Calculated properties

With r²SCAN+rVV10, we obtain for AuK2AsS4 [P21/m, monoclinic] a highest phonon frequency of 469 cm-1, a highest longitudinal phonon frequency at gamma of 469 cm-1, a mean phonon frequency of 178 cm-1, a Debye temperature of the mean phonon frequency of 341 K, a widest phonon gap of 104 cm-1 and a zero point energy of 33.0 meV/atom.
With r²SCAN+SOC, we obtain for p-type conduction in defect chalcopyrite Al2HgS4 a Seebeck coefficient at 900 K (doping 1e+18 per cm³) of 847 μV/K, a Seebeck coefficient at 900 K (doping 1e+19 per cm³) of 649 μV/K, a Seebeck coefficient at 900 K (doping 1e+20 per cm³) of 450 μV/K and a Seebeck coefficient at 900 K (doping 1e+21 per cm³) of 252 μV/K.